At the DFT-HSE06 level, Gd$_{3}$O$_{2}$F$_{4}$ (I4/mmm) shows a DOS within ~0.2 eV of E$_{F}$ of 0.125 states/eV per atom, a spin polarization around the Fermi energy of 71.79 % and a maximum local spin moment of 7.056 μB.

At the DFT-r2SCAN level, CaZnSi (calcium zinc silicide) (P6$_{3}$/mmc) shows a DOS within ~0.2 eV of E$_{F}$ of 0.203 states/eV per atom.

According to SCAN+rVV10, La$_{2}$CuAu$_{3}$Sb$_{4}$ (lanthanum copper gold antimonide) (P$\bar{4}$m2) (remark: doubtful) has a DOS within ~0.2 eV of E$_{F}$ of 0.294 states/eV per atom.

At the DFT-r2SCAN level, the Cr-Fe-Pt compound CrFe$_{5}$Pt (R3m) (remark: doubtful) shows a DOS within ~0.2 eV of E$_{F}$ of 0.837 states/eV per atom, a spin polarization around the Fermi energy of -32.49 % and a maximum local spin moment of 3.107 μB.

According to DFT (LDA), a two-dimensional crystal of FeCoPI (in-plane ε$_{xx}$ = ε$_{yy}$ = +2%) has a DOS within ~0.2 eV of E$_{F}$ of 0.598 states/eV per atom.

According to DFT-PBEsol, B2 TiPt (Pm-3m) has a DOS within ~0.2 eV of E$_{F}$ of 1.359 states/eV per atom and a Fermi velocity averaged over the Fermi surface of 4.073 10⁵ m/s.

At the DFT-PBEsol level, the Nb-Zn compound Nb$_{3}$Zn$_{2}$ (I4/mmm) shows a DOS within ~0.2 eV of E$_{F}$ of 0.817 states/eV per atom, a Hill-averaged shear modulus G$_{H}$ of 19.04 GPa, an E$_{Hill}$ of 54.65 GPa, a C11 of 191.3 GPa, a C12 of 127.3 GPa and a C13 of 107.1 GPa.

According to rVV10, the U-Cu compound UCu$_{2}$ (Cmcm) has a DOS within ~0.2 eV of E$_{F}$ of 1.617 states/eV per atom, a spin polarization around the Fermi energy of 43.51 % and a maximum local spin moment of 1.874 μB.

At the BEEF-vdW level, the Hf-Ni compound Hf$_{3}$Ni$_{4}$ (I4/mmm) shows a DOS within ~0.2 eV of E$_{F}$ of 0.971 states/eV per atom.

At the BEEF-vdW level, Mn2Mo2Cr3Ru (Pmmm) (at 6 GPa) (remark: doubtful) shows a DOS within ~0.2 eV of E$_{F}$ of 1.028 states/eV per atom, a spin polarization around the Fermi energy of 47.03 % and a maximum local spin moment of 2.815 μB.

At the DFT-HSE06 level, La$_{4}$InSnGe$_{4}$ (lanthanum indium tin germanide) (P4/m) (remark: doubtful) shows a DOS within ~0.2 eV of E$_{F}$ of 0.306 states/eV per atom.

At the WC level, LuCo$_{2}$As$_{2}$ (lutetium cobalt arsenide) (I4/mmm) shows a DOS within ~0.2 eV of E$_{F}$ of 0.461 states/eV per atom, a spin polarization around the Fermi energy of -10.66 %, a maximum local spin moment of 0.668 μB, a magnetocrystalline anisotropy energy (positive for an easy axis) of 0.105 meV per atom, a K$_{u}$ of 1.123 MJ/m³ and an element-resolved orbital moment for the most magnetic element of 0.053 μB.